With r2SCAN+SOC, we obtain for CsCl-type ZrRu a calculated band gap of 0.00 eV.